{"compound": "c-Si", "system": "nitrogen-vacancy complex (V_Si–N_Si), charge 0, spin 1/2, about Cs symmetry, nucleus: Si with 4 Si at 2.34 to 2.38 Å, 5.9 Å from the atom with the most spin, mean of 2 alike", "method": "DFT-HSE06", "net spin on the atom (in its Voronoi cell) [electrons]": 0.026, "net s spin on the atom (in its PAW sphere) [electrons]": 0.002, "net p spin on the atom (in its PAW sphere) [electrons]": 0.011}